HSE06 gives Nb on Zr's site next to Y on Zr's site in monoclinic ZrO2 in P21/c (charge +1, spin 1/2, about C1 symmetry, nucleus: O with 1 Nb at 1.89 Å, 1 Zr at 2.23 Å and 1 Y at 2.24 Å, 2.86 Å from the atom with the most spin) a p-projected spin magnetization within the atom's PAW sphere of 0.021 electrons.